Simulation summary

With TPSS, we obtain for MoN (space group P63/mmc, no. 194) (at 6 GPa) an electronic DOS in a window of about ±0.2 eV centered on the Fermi energy of 0.374 states/eV per atom.
With vdW-DF-cx, we obtain for BaN4Sn2Sr (space group I-4, no. 82) (+1% uniaxial strain along [110]) an average volume per atom of 18 A^3/atom.
Calculations on CsF6GeLi (space group P312, no. 149) with WC yield an electron band mass of 0.72 m_e.
With r2SCAN, we obtain for CMgN2 (space group P63/mmc, no. 194) (+6.75% shear strain between [1-100] and [0001]) a strain energy Es of 1.091 meV per atom and a tangential stress of 0.655 GPa.
With AM05, we obtain for CuPd2Zn (space group Fm-3m, no. 225) a formation enthalpy of -0.4 eV/atom.
With SCAN+rVV10, we obtain for CGe8Sn (space group R3m, no. 160) an electronic DOS in a window of about ±0.2 eV centered on the Fermi energy of 0.096 states/eV per atom.
With mBEEF, we obtain for Ca2P2Sr (space group P-3m1, no. 164) an average volume per atom of 29 A^3/atom.
With SevenNet-0 (machine-learned potential), we obtain for Ba2O4Ta (space group I4/mmm, no. 139) (remark: without LO-TO splitting) a highest-frequency Γ mode without LO–TO splitting of 452 1/cm.
Calculations on Al2GeSi (space group Cm, no. 8) with PBEsol yield an average volume per atom of 17 A^3/atom.
With r2SCAN, we obtain for Rh2ZnGe (space group Fm-3m) a ρ(300 K) of 15 μΩ cm.
Calculations on Sc2HfIr2 (space group P-3m1) with HSEsol yield an electronic DOS in a window of about ±0.2 eV centered on the Fermi energy of 0.482 states/eV per atom.
Calculations on FePdPtTa (space group I-4m2, no. 119) (+1% biaxial strain in the (001) plane) with r2SCAN yield an electronic DOS in a window of about ±0.2 eV centered on the Fermi energy of 0.726 states/eV per atom, an average electron speed at the Fermi level of 2.890 10⁵ m/s, a spin polarisation in the vicinity of the Fermi level of -52.63 %, a highest spin moment of any atom of 2.627 μB, a strain energy Es of 2.968 meV per atom and a ⟨σ∥⟩ (tension positive) of 2.952 GPa.
Calculations on Ta4W (space group R-3m, no. 166) (-1.5% uniaxial strain along [11-20]) with SOGGA yield an electronic DOS in a window of about ±0.2 eV centered on the Fermi energy of 1.050 states/eV per atom, a strain energy Es of 2.444 meV per atom and a uniaxial stress (tension positive) of -3.176 GPa.
With PBEsol, we obtain for O2Sr (space group Immm, no. 71) (+1% uniaxial strain along [100]) a softest optical mode frequency at q = 0 (negative if unstable) of 178.2 1/cm.
With PBEsol, we obtain for Nb4Ru (space group I4/m) a K0 of 212 GPa.
Calculations on Ca3Ga6LiRu2 (space group R3m, no. 160) with PET-OMat-S (machine-learned potential) yield an arithmetic mean of the Voigt and Reuss shear moduli of 36.72 GPa, a VRH Young's modulus of 94.06 GPa, a highest Γ-point phonon frequency of the simulation cell of 312.7 1/cm, an energy of mixing ΔE_mix (reference states: Ca2RuGa3 and Li2RuGa3, both in space group R-3m) of 2.830 meV per atom, a Hill-averaged Poisson ratio of 0.281 and a polycrystalline longitudinal elastic wave velocity vl of 4.674 km/s.
Calculations on KAuSe (space group Cmcm) with HSE12s (remark: without LO-TO splitting) yield a highest-frequency Γ mode without LO–TO splitting of 232 1/cm.
With r2SCAN, we obtain for AsCuO4Pb (space group P-1, no. 2) (+0.75% biaxial strain in the (001) plane) (remark: doubtful: a label or description may not fit the structure that was computed) a cell length a of 4.899 angstrom, a length of lattice vector b of 5.882 angstrom, a c lattice constant of 7.958 angstrom, a crystal density of 6.287 g/cm³, a minimum distance from As to its nearest neighbors of 1.683 angstrom and a lattice strain perpendicular to the (001) planes of -0.434 %.
Calculations on ScHf5 (space group P-62m) with PET-MAD-S 1.6 (machine-learned potential) yield a formation enthalpy of 0.0 eV/atom.
With r2SCAN, we obtain for Ag3Au (space group I4/mmm, no. 139) an ab-plane electron-phonon resistivity at 300 K of 2.593 μΩ cm, a phonon-limited resistivity along the c axis at 300 K of 2.427 μΩ cm, an electron-phonon coupling parameter of 0.162 and an electronic mean free path at T = 300 K of 38.54 nm.
Calculations on AuFSSr (space group P4/nmm, no. 129) with HSE06 yield a formation enthalpy of -2.0 eV/atom.
Calculations on SrLaNi4 (space group F-43m) with HSE06 yield a computed energy band gap of 0.0 eV.
With rVV10, we obtain for W3MoS4O4 (space group Pm) a direction-averaged hole mass mh (harmonic mean) of 0.526 m_e, an arithmetic mean of the Voigt and Reuss shear moduli of 44.29 GPa, a VRH Young's modulus of 111.6 GPa, a highest Γ-point phonon frequency of the simulation cell of 601.1 1/cm, an energy of mixing ΔE_mix (reference states: W3MoS8 and W3MoO8, both in space group Pmm2) of 34.93 meV per atom and a Hill-averaged Poisson ratio of 0.260.
With GFN1-xTB (tight binding), we obtain for Mo3Se8W (space group P-6m2, no. 187) (remark: doubtful: it relaxed to a cell whose proportions differ from the given one's by over 8%; without LO-TO splitting) a highest-frequency Γ mode without LO–TO splitting of 302 1/cm.